Computed values

HgBeS2 (space group R3m), +1.2% [0001] uniaxial strain | LAK | electron effective mass m*: 0.19 m_e
chalcopyrite lithium gallium ditelluride, at p = 2 GPa | optB88-vdW | electron effective mass m*: 0.36 m_e
rock salt sodium bromide | DFT (LDA) | electron effective mass m*: 0.30 m_e
zinc-blende InP (space group F-43m) | DFT (r2SCAN) | electron effective mass m*: 0.07 m_e; vs experimental value: electron mass 0.077 m_e (at Γ)